Computed values

Crystal  Symmetry  Method  Result  measured
tetragonal KBF4 (potassium tetrafluoroborate)  No. 114  r²SCAN  maximum longitudinal piezoelectric constant e33 0.27 C/m²; piezoelectric d coefficient for hydrostatic loading 0.0 pC/N  -
hexagonal Hf3Rh3Ge2Si  No. 189  r²SCAN  formation energy per atom -0.99 eV/atom  -
rhombohedral Au2HgTl2Bi  No. 160  PBEsol with the coupling to phonons  γ 9.34 mJ/(mol K²)  -
orthorhombic HfWB2  No. 38  PBEsol  formation energy per atom -0.72 eV/atom  -
cubic NaPd3N  No. 221  r²SCAN  volume per atom 14.4 A^3/atom  -
orthorhombic LiLaBiSb  No. 63  r2SCAN+rVV10  volume per atom 27.6 A^3/atom  -
orthorhombic LaBiS2I2  No. 25  HSE06  theoretical bandgap 2.42 eV  -
tetragonal GeSiS4  No. 112  r2SCAN+D4  theoretical density 2.94 g/cc; formation energy ΔEcp relative to the most competing phases 34 meV per atom  -
cubic Li2MgPd  No. 225  r²SCAN  planar-surface αs 19 %; −ε′/ε″ (633 nm) 2.90; reflectivity at 633 nm 86 %; daylight transmittance at a film thickness of 10 nm 49 %; difference in reflectivity between polarization directions at a wavelength of 633 nm 0 points; median-to-maximum ratio of the plasma frequencies along the three principal axes 1  -
rhombohedral NpB2C  No. 166  r²SCAN  net magnetization 0.00 μ_B/atom  -
monoclinic Na3LuI6  No. 5  r2SCAN+rVV10  theoretical density 4.54 g/cc; formation energy ΔEcp relative to the most competing phases 26 meV per atom; crystal binding energy relative to isolated atoms 3.14 eV/atom  -
tetragonal CuBe3  No. 139  r²SCAN  net magnetization 0.00 μ_B/atom  -
A15 niobium-tin  -  r²SCAN  theoretical density 8.85 g/cc; crystal binding energy relative to isolated atoms 5.87 eV/atom; D(EF) 1.38 per eV per atom  density = 8.92 g/cm³
Sr2AsBr  R-3m  r²SCAN  volume per atom 33.2 A^3/atom  -
CaLuNi2As2  P63/mmc  r²SCAN  width of the energy window where the principal components of Re ε differ in sign 0.06 eV; CIE 1976 a,b chroma 12; L* 71; a* (redness/greenness) -8; CIE 1976 colour parameter b* 9; minimum plasma frequency over polarization directions 0.88 eV  -
SrPbSb2  P4/mmm  PBEsol  net magnetization 0.00 μ_B/atom  -